Calculated properties

formula; functional; bulk modulus [GPa]; experimental value
gallium(III) antimonide; r²SCAN; 52; bulk modulus 57.4 GPa (single crystal, 302 K, from single-crystal elastic constants)